| Formula | Space group | System | Method | Density of states within about 0.2 eV of the Fermi energy [states/eV per atom] |
|---|---|---|---|---|
| (0 1 0) N₃Nb₂Ta surface | Cm, monoclinic | film thickness 4.4 Å | r²SCAN | 0.794 |